First-principles data

| Crystal | Space group | Functional | Remark | Formation energy [eV/atom] |
|---|---|---|---|---|
| LiAuC$_{2}$ | P$\bar{6}$m2 | r2SCAN meta-GGA | doubtful: two programs disagree under PBEsol | 0.13 |
| AgP$_{3}$O$_{8}$ | C2/m | r2SCAN meta-GGA | - | -1.91 |
| MgScPd$_{5}$Pt | I2$_{1}$2$_{1}$2$_{1}$ | HSE06 hybrid DFT | - | -0.83 |
| Co3AlSi5 | C2/c | DFT (PBEsol) | - | -0.54 |
| Cd$_{3}$Hg$_{5}$O$_{8}$ | P1 | rev-vdW-DF2 | - | -0.68 |
| Ti$_{3}$Co$_{2}$Cu | P4/mmm | DFT (PBEsol) | - | -0.30 |
| KGaSe$_{2}$ | C2/c | optB88-vdW | doubtful: it includes the strain energy of another functional's geometry | -1.01 |
| HfPdNiAl | P$\bar{6}$m2 | HSE06 hybrid DFT | doubtful: it includes the strain energy of another functional's geometry | -0.79 |